First-principles data

Compound  Case  Functional  Remark  Wavenumber of the highest harmonic normal mode of the defect in a frozen host [1/cm]  QTAIM charge of that Cl atom [e]
interstitial Cl in amorphous InGaZnO4 of low density (5.53 g/cm³)  charge -1, as a chloride ion, with Cl bonded to Zn at 2.28 Å, Zn at 2.63 Å  r2SCAN meta-GGA  a learned potential made the glass  262  -0.66